r2SCAN gives ZrSiC2 (space group P63mc) an effective mass of electrons of 0.25 m_e. PBE gives RbCsGe2Cl6 (space group Pm) (uniaxial [100] strain of +1.6%) (remark: doubtful) an effective mass of electrons of 0.89 m_e. SCAN gives beta-CrPO4 (remark: not the ground state) an effective mass of electrons of 1.15 m_e. PBEsol gives spinel CdIn2O4 (space group Fd-3m) (+2.25% biaxial strain in the (110) plane) an effective mass of electrons of 0.13 m_e. PBE gives cubic TiCaO3 (space group Pm-3m) an effective mass of electrons of 0.57 m_e. GLLB-SC gives lithium carbide (LiC) (space group Immm) (remark: doubtful) an effective mass of electrons of 0.76 m_e. AM05 gives HfSiO4 (space group Ima2) (uniaxial [100] strain of -0.5%) an effective mass of electrons of 2.30 m_e. r2SCAN gives cubic AgCs2SbBr6 an effective mass of electrons of 0.28 m_e.